crystal, symmetry, case, functional, remark, electron effective mass [m_e], experiment
Tl2NaRhF6, #225, -, PBEsol, -, 0.84, -
cubic perovskite CsCdF3, #221, under biaxial strain of +1% in the (001) plane, PBEsol, -, 0.40, -
LiBeSb, #129, -, mBJ, doubtful, 0.63, -
InAl2As3, #156, -, LAK, -, 0.11, -
wurtzite BP, -, external pressure of 2 GPa, r²SCAN, -, 0.34, "BP (zincblende, F-43m) at ambient pressure: electron mass = 0.67 m_e (300 K)"
NaNbN2, R-3m, -, LDA, -, 0.57, -
AgBiS2, #166, -, PBEsol, -, 0.26, -
ZnSiN2, P3m1, -1% biaxial strain in the (10-10) plane, PBE+D3(BJ), -, 0.28, -
half-Heusler ScNiSb, #216, external pressure of 2.5 GPa, r²SCAN, -, 0.79, -
zinc-blende SiGe, -, under biaxial strain of +1% in the (001) plane, GFN1-xTB (tight binding), doubtful: the gap is so narrow that the bands may be inverted, 0.32, -
cubic diamond (C), -, under biaxial strain of -2% in the (001) plane, PBE, -, 0.41, "unstrained C (diamond, Fd-3m): electron mass = 0.386 m_e (single crystal, conductivity, time-resolved cyclotron resonance)"
Ba2PI, #166, -, LDA, -, 0.40, -